We ran r2SCAN+rVV10 on Ge-site Ru in Ge4SeS3 in P-1 (ordered alloy, Wyckoff position 2i, coordinated by 3 S at an average distance of 2.44 Å) (remark: this charge state isn't settled) and found that its d_NN(Ru–S) at q = -2 is 2.35 Å and its ruthenium displacement from the lattice site in the -2 charge state is 0.95 Å.